Calculated properties

| Crystal | Symmetry | Functional | Remark | Formation energy [eV/atom] | measured |
|---|---|---|---|---|---|
| In2GaAlS6 | Cm | PBE+D3 | doubtful: it includes the strain energy of another functional's geometry | -0.8 | - |
| S₂Se₆SnZr₃ | Pm, No. 6 | DFT-PBE | doubtful: it includes the strain energy of another functional's geometry | -1.1 | - |
| BaSb₂ | Cmmm, No. 65 | SCAN | doubtful: it includes the strain energy of another functional's geometry | -0.7 | - |
| Al₂CuIr | P4mm, No. 99 | DFT (LDA) | doubtful: it includes the strain energy of another functional's geometry | -0.4 | - |
| BiLi₂NbO₆ | R3, No. 146 | DFT-PBEsol | - | -1.9 | - |
| Zr5SSe9 | P3m1 | DFT-PBEsol | doubtful: it includes the strain energy of another functional's geometry | -1.4 | - |
| S₃SeTaW | P3m1, No. 156 | DFT (LDA) | doubtful: it includes the strain energy of another functional's geometry | -1.0 | - |
| CuGaSe2 | P63/mmc | DFT-PBEsol | - | -0.2 | CuGaSe2 (I-42d): formation enthalpy -316.6 kJ/mol |
| lanthanum lutetium oxide (LaLuO₃) | P3m1, No. 156 | revPBE | - | -3.4 | - |
| CuAgBr2 | R3m | DFT-PBE | doubtful: it includes the strain energy of another functional's geometry | -0.3 | - |
| BaCrKO₃ | Cmce, No. 64 | PBE+U | - | -2.3 | - |
| B1 silicon carbide | - | DFT-r2SCAN | doubtful: it includes the strain energy of another functional's geometry | 0.5 | SiC (phase not stated): formation enthalpy -65.3 kJ/mol (298 K, marked uncertain) |
| SnReSe4 | P-6m2 | rev-vdW-DF2 | - | 0.0 | - |
| GaIn₃N₆Sc₂ | P4mm, No. 99 | DFT-PBEsol | doubtful: it includes the strain energy of another functional's geometry | -0.8 | - |
| BrCsF | I4/mmm, No. 139 | DFT-r2SCAN | doubtful: it includes the strain energy of another functional's geometry | -2.0 | - |
| GeSc2Te4 | I-4m2 | DFT-PBE | - | -0.8 | - |